Task: estimate the DFT-r2SCAN result for Ga4O11Y4 [P1].
Answer: density 6.06 g/cm³, formation energy with respect to competing phases 144 meV per atom and cohesive energy 5.96 eV/atom

Q: What does r2SCAN+rVV10 give for Ga2P4Sr3 [Pnnm]?
A: The magnetic moment per atom is 0.00 Bohr magnetons per atom.